Simulation summary

formula & space group & case & theory & result & experiment \\
\hline
orthorhombic Ti$_3$B$_4$ & Immm & - & r2SCAN & volume 10 Å³ per atom & - \\
cubic SrCa$_3$O$_4$ & P$\bar{4}$3m & - & MACE-MPA-0 (machine-learned potential) & formation energy -2.9 eV per atom & - \\
Ga2O3 & R3m & -1% biaxial strain in the (0001) plane & GLLB-SC & calculated smallest direct gap 4.188 eV & unstrained Ga2O3 (β, C2/m): smallest direct gap = 4.9 eV (ARPES) \\
tetragonal SnTi$_2$CGe$_2$ & I$\bar{4}$m2 & - & PBEsol & volume 20 Å³ per atom & - \\
orthorhombic BaSrBr$_2$I$_2$ & Imma & - & PET-OMat-S (machine-learned potential) & highest zone-centre vibration of the computed cell 137.1 cm⁻¹ & - \\
Fe2Pt & Cmmm & on the lattice of Fe2Co & PBEsol+DMFT & largest lasting moment of a d shell in the paramagnet 1.734 μB; largest instantaneous moment of a d shell 2.331 μB & - \\
orthorhombic ScGaAl$_2$N$_4$ & Cmmm & under an applied pressure of 16 GPa & r2SCAN & lattice constant a 5.841 Å; lattice constant b 8.272 Å; lattice constant c 2.945 Å; density 5.244 g/cm³; mean distance to the nearest neighbour 2.050 Å; shortest distance from Ga to its first shell of neighbours 2.024 Å & - \\
trigonal Mn$_3$Al$_2$Sn & P$\bar{3}$m1 & - & r2SCAN & density 6.151 g/cm³; mean distance to the nearest neighbour 2.626 Å; lattice constant a 4.374 Å; lattice constant c 5.500 Å; mean distance from the Mn site to its first shell of neighbours 2.848 Å & - \\